Simulation summary

Ba₂Ga₂SnGeSb₆ (Pm) by r2SCAN meta-GGA -> density of states within about 0.4 eV of the Fermi level 0.182 states/eV per atom, energy of mixing from BaGaSnSb3 and BaGaGeSb3 in the P21/m structure 1.491 meV/atom
Ca₃ZnAl₃Ge₂ (P6̄2m), neutral Al_Ge defect, 27 atoms per supercell by WC -> density of states within about 0.4 eV of the Fermi level 0.319 states/eV per atom
La₂Ir₃ZnGe₄ (C222) by mBEEF -> density of states within about 0.4 eV of the Fermi level 0.564 states/eV per atom
CaCo₂As₂ (I4/mmm), neutral V_Co defect, 25 atoms per supercell by r2SCAN meta-GGA -> density of states within about 0.4 eV of the Fermi level 0.513 states/eV per atom, spin polarisation near the Fermi level 4.37 %, net spin moment of the cell 7.274 μB, largest spin moment on one atom 0.863 μB